Calculated properties

1. amorphous InGaZnO₄ (a-InGaZnO₄), Zn atom (with a share of the trapped electrons; neighbours O at 2.02, 2.05, 2.11 and 2.43 Å; nearest metal In at 2.69 Å; 2.67 Å from the defect) at interstitial H (charge -1; as a hydroxyl; nearest metals Ga at 2.3 Å, Ga at 2.4 Å, Ga at 2.7 Å, Zn at 2.7 Å and Zn at 2.7 Å): LAK ΔSCF on r2SCAN geometries (remark: not checked against measurements; a learned potential made the glass; the structure isn't a minimum in HSE06; it may ionize in a larger cell; metals trap two of the electrons, and in HSE06 such forms are almost never as stable as charge +1; includes a lasting rearrangement of the glass; without the cell's charged background, about 0.2 eV higher per unit of positive charge) core-level Zn 2p binding-energy shift (relative to its element's mean in the defect-free film) -0.10 eV
2. amorphous In-Ga-Zn-O (In:Ga:Zn = 3:1:2), Zn atom (neighbours O at 1.94, 1.97 and 2.00 Å; H at 1.63 Å; nearest metal Zn at 2.83 Å; 1.63 Å from the defect) at interstitial H (charge -1; as H on metal; nearest metals Zn at 1.6 Å, In at 2.1 Å, Zn at 2.6 Å, Zn at 2.7 Å and Zn at 3.1 Å): HSE06 ΔSCF on r2SCAN geometries (remark: not checked against measurements; a learned potential made the glass; usually not the lowest form at this charge; without the cell's charged background, about 0.2 eV higher per unit of positive charge) core-level Zn 2p binding-energy shift (relative to its element's mean in the defect-free film) -0.16 eV